Simulation summary

ZrTa2SiC4 [P3m1] by PET-OMat-S (machine-learned potential) => elastic constant C44 40.24 GPa, Poisson's ratio (Hill average) 0.348, longitudinal speed of sound in a polycrystal 5.678 km/s, transverse speed of sound in a polycrystal 2.739 km/s, elastic Debye temperature 381.6 K
Ba4Rh2Ag [I-42d], In substituting for Ag, 1 in 4 by DFT-PBEsol => density of states within about 0.4 eV of the Fermi level 0.513 states/eV per atom
HfZrTi<sub>2</sub>Al<sub>3</sub> [Amm2, no. 38] by PBEsol+DMFT => largest lasting moment of a d shell in the paramagnet 0.198 μB, largest instantaneous moment of a d shell 1.639 μB, mass enhancement of the quasiparticles 1.149
UPt<sub>2</sub>Si<sub>2</sub> [Fmmm, no. 69], Nb at the U position (Nb<sub>U</sub>), 1-in-6 replacement by BEEF-vdW (remark: doubtful: it includes the strain energy of another functional's geometry) => substitution energy 1.63 eV
AgBiSb<sub>2</sub>Te<sub>4</sub> [I4/mmm, no. 139] by DFT-PBEsol (remark: doubtful: the cell and its end members may not have kept one structure) => energy of mixing from AgSb3Te4 and AgBi3Te4 in the I4/mmm structure -1.115 meV/atom
(001)-oriented La<sub>5</sub>Ga<sub>2</sub> surface [C2/c, no. 15], 4.3 Å thick film by PET-OMAD-S (machine-learned potential) => surface energy 0.89 J/m²
(010)-oriented KSr<sub>2</sub>RuO<sub>5</sub> surface [Immm, no. 71], 12.2 Å thick film by DFT-r2SCAN (remark: not the ground state) => work function 4.34 eV
WMo<sub>2</sub>Co<sub>2</sub> [I4mm, no. 107] by r2SCAN+rVV10 => density of states within about 0.2 eV of the Fermi level 0.524 states/eV per atom, spin polarisation near the Fermi level -43.61 %, largest spin moment on one atom 1.303 μB
rock-salt InAs [Fm-3m, no. 225] by r2SCAN+SOC (remark: doubtful) => density of states within about 0.4 eV of the Fermi level 0.524 states/eV per atom
TaRhCuGa [F-43m, no. 216] by DFT-PBEsol => volume 14.2 Å³ per atom
TaNbW2Se8 [P3m1], neutral W vacancy (site 1 of 2), 36-atom cell by DFT-HSE06 => density of states within about 0.4 eV of the Fermi level 0.484 states/eV per atom
Cs<sub>2</sub>MoOCl<sub>5</sub> [I4mm, no. 107] by DFT-PBEsol => elastic Debye temperature 140.0 K
NbCuSn [Pnma, no. 62] by r2SCAN+SOC => calculated band gap 0.00 eV
(10-10)-oriented Hf<sub>3</sub>Co<sub>2</sub>Au<sub>3</sub> surface [P-62m, no. 189], 6.0 Å thick film by DFT-r2SCAN => density of states within about 0.2 eV of the Fermi level 0.607 states/eV per atom
SnPtGe [F-43m, no. 216], As at the Ge position (As<sub>Ge</sub>), 1-in-8 replacement by r2SCAN+SOC => density of states within about 0.4 eV of the Fermi level 0.392 states/eV per atom
(100)-oriented K<sub>2</sub>PdS<sub>2</sub> surface [Pbam, no. 55], 6.8 Å thick film by PBEsol+DMFT => largest lasting moment of a d shell in the paramagnet 0.021 μB, largest instantaneous moment of a d shell 0.787 μB
Pd<sub>3</sub>Ni [P4/mmm, no. 123], neutral Pd-on-Ni antisite defect (Pd<sub>Ni</sub>), calculated in a cell of 32 atoms by DFT-r2SCAN => density of states within about 0.4 eV of the Fermi level 1.031 states/eV per atom, spin polarisation near the Fermi level -47.78 %, net spin moment of the cell 14.53 μB, largest spin moment on one atom 1.115 μB
(001)-oriented Pt<sub>8</sub>Sn surface [I4/mmm, no. 139], 4.0 Å thick film by DFT-PBEsol => density of states within about 0.2 eV of the Fermi level 1.182 states/eV per atom
LaCoPdP2 [Cmme], Pt substituting for Pd, 1 in 6 by DFT-HSE06 => density of states within about 0.4 eV of the Fermi level 0.303 states/eV per atom
RbLiWO<sub>4</sub> [I-4, no. 82], neutral vacancy on the O sublattice (V<sub>O</sub>), calculated in a cell of 28 atoms by DFT-PBEsol => calculated widest gap near the Fermi level 2.473 eV, calculated gap between filled and empty levels 2.473 eV
HfSi<sub>2</sub> [C2/c, no. 15], Rh at the Si position (Rh<sub>Si</sub>) (next to 4 Hf and 4 Si), 1-in-20 replacement by DFT (LDA) => density of states within about 0.4 eV of the Fermi level 0.292 states/eV per atom
MnCoPt<sub>6</sub>Pd<sub>2</sub>Ni<sub>2</sub> [Pm, no. 6] by DFT-HSE06 => calculated band gap 0.00 eV
K<sub>2</sub>TlInO<sub>4</sub> [P2/m, no. 10], Ga at the In position (Ga<sub>In</sub>), 1-in-4 replacement by DFT-r2SCAN => substitution energy 0.10 eV
Hf<sub>3</sub>ZrN<sub>3</sub> [R3m, no. 160], B at the N position (B<sub>N</sub>) (site 3 of 3), 1-in-12 replacement by DFT-r2SCAN => density of states within about 0.4 eV of the Fermi level 0.427 states/eV per atom
(010)-oriented Y<sub>2</sub>Au surface [Pnma, no. 62], 14.7 Å thick film by HISS => calculated band gap 0.00 eV
SrLaAgS<sub>2</sub>Te [Cmcm, no. 63] by DFT-HSE06 => calculated widest gap near the Fermi level 1.827 eV, calculated gap between filled and empty levels 1.827 eV
kesterite Cu<sub>2</sub>ZnSnSe<sub>4</sub> [I-4, no. 82], Ni at the Cu position (Ni<sub>Cu</sub>) (site 1 of 2), 1-in-8 replacement by DFT-PBEsol (remark: doubtful: the cell isn't fully relaxed) => net spin moment of the cell 0.266 μB, largest spin moment on one atom 0.195 μB
(11-20)-oriented Sr<sub>2</sub>PdGa<sub>3</sub> surface [P-6m2, no. 187], 6.5 Å thick film by DFT-HSE06 (remark: doubtful: it includes the strain energy of another functional's geometry) => surface energy 0.87 J/m²
Zn<sub>3</sub>Mo<sub>2</sub>O<sub>9</sub> [P2<sub>1</sub>/m, no. 11], H at the O position (H<sub>O</sub>) (site 7 of 7), 1-in-18 replacement by DFT (LDA) => net spin moment of the cell 1 μB, largest spin moment on one atom 0.841 μB
CoC<sub>4</sub>N<sub>2</sub>H<sub>4</sub>Cl<sub>2</sub>, Si at the C position (Si<sub>C</sub>) in a sheet, 1-in-8 replacement by r2SCAN+rVV10 (remark: doubtful) => electron affinity 4.26 eV
GaAl<sub>6</sub>N<sub>3</sub>P<sub>4</sub> [R3m, no. 160], neutral vacancy on the Al sublattice (V<sub>Al</sub>) (site 5 of 6), vs. pure elements, 42 atoms/cell by DFT-PBEsol => formation energy 2.61 eV
YZrZn<sub>2</sub> [P4/mmm, no. 123] by MACE-MPA-0 (machine-learned potential) => shear modulus (Hill average) 31.33 GPa, Young's modulus (Hill average) 81.85 GPa, elastic constant C11 92.70 GPa, elastic constant C12 59.94 GPa, elastic constant C13 60.95 GPa, elastic constant C33 85.24 GPa